Simulation summary

Within r²SCAN, CuMnO(SO4) (#12) is found to have a calculated smallest direct gap of 0.21 eV.
Cs5Pb3F15 (#160) was studied in HSE06, where its calculated smallest direct gap equals 2.80 eV.
Within r²SCANh, Rb2PdAu2(CN)4 (#2) is found to have a calculated smallest direct gap of 2.52 eV, a calculated SOC-corrected band gap of 2.42 eV, a crystal density of 4.82 g cm⁻³ and a formation energy ΔE_cp relative to the most competing phases of 233 meV/atom.
Within HSE06, Cs2K2BeP2 (R-3m) is found to have a calculated smallest direct gap of 2.25 eV.
ordered TlI0.5Br0.5 (#123) was studied in r²SCAN+rVV10, where its calculated smallest direct gap equals 1.92 eV.
Within HSE06, Li2O (#63) is found to have a calculated smallest direct gap of 5.93 eV.
Within r²SCAN+U, NaMnWBr6 (P312) is found to have a calculated smallest direct gap of 3.68 eV.
Within HSE06, CaTiF6 (Fm-3m) is found to have a calculated smallest direct gap of 7.13 eV and a crystal density of 2.38 g cm⁻³.
Within r²SCAN+U, Cs2KMnO4 (#31) is found to have a calculated smallest direct gap of 2.47 eV.
Within HSE06, AgBiTe2 (#186) is found to have a calculated smallest direct gap of 1.14 eV. Experiment gives AgBiTe2 (rocksalt (B1), Fm-3m) a band gap of 0.3 eV.
Within r²SCAN0, Na2BeF4 (#139) is found to have a calculated smallest direct gap of 11.05 eV, a crystal density of 3.22 g cm⁻³ and a formation energy ΔE_cp relative to the most competing phases of 152 meV/atom. When Na2BeF4 (Pnma) is measured, the density is 2.47 g/cm³.
Within HSE06, LiYF4 (I41/a) is found to have a calculated smallest direct gap of 10.42 eV. As measured, it has a band gap of 10.3 eV (scheelite, single crystal).
GeTe (#198) was studied in HSE06, where its calculated smallest direct gap equals 1.33 eV.
Within r²SCAN, BaCdSb (#12) is found to have a calculated smallest direct gap of 0.96 eV.
Within HSE06, CsGaBr3 (#225) is found to have a calculated smallest direct gap of 1.88 eV.
Within HSE06, TlLaTe2 (#166) is found to have a calculated smallest direct gap of 2.18 eV.
Within r²SCAN+rVV10, TlAgHg3S4 (C2) is found to have a calculated smallest direct gap of 0.77 eV.
BiCl3 (#148) was studied in HSE06, where its calculated smallest direct gap equals 4.16 eV.
Na2S (#62) was studied in HSE06, where its calculated smallest direct gap equals 3.23 eV.
AsOBr3 (#62) was studied in r²SCAN+D4, where its calculated smallest direct gap equals 2.48 eV.
Y2(PO4)F3 (#11) was studied in HSE06, where its calculated smallest direct gap equals 7.66 eV.
Within HSE06, Cs4Cd2TeSe3 (Cm) is found to have a calculated smallest direct gap of 2.93 eV.
BaGaH5 (#31) was studied in HSE06, where its calculated smallest direct gap equals 4.52 eV.
Within PBE, SrCeN2 (#166) is found to have a calculated smallest direct gap of 1.26 eV.
KNaPd (#62) was studied in HSE06, where its calculated smallest direct gap equals 0.76 eV.
Within HSE06, Sr2ScRuO6 (I4/m) is found to have a calculated smallest direct gap of 2.33 eV.
Within r²SCAN0, CsCl-type RbBr (#221) is found to have a calculated smallest direct gap of 6.58 eV, a crystal density of 3.94 g cm⁻³ and a formation energy ΔE_cp relative to the most competing phases of 24 meV/atom. Experimentally, RbBr (Fm-3m) has a band gap of 7.7 eV (single crystal). Experimentally, RbBr (face-centred cubic, Fm-3m) has a density of 3.35 g/cm³.
Within HSE06, KLiMg2H6 (#162) is found to have a calculated smallest direct gap of 4.92 eV, a crystal density of 1.19 g cm⁻³ and a formation energy ΔE_cp relative to the most competing phases of 10 meV/atom.
Within HSEsol, RbPb2ClF4 (#38) is found to have a calculated smallest direct gap of 4.70 eV, a crystal density of 5.92 g cm⁻³ and a formation energy ΔE_cp relative to the most competing phases of 28 meV/atom.
Within HSE06, KNaCu2O4 (#11) is found to have a calculated smallest direct gap of 3.08 eV.
Within r²SCAN+U+rVV10, FeCr2Br6 (Cc) is found to have a calculated smallest direct gap of 1.13 eV.
Within r²SCANh, LiAgNiF6 (#102) is found to have a calculated smallest direct gap of 1.65 eV and a crystal density of 4.64 g cm⁻³.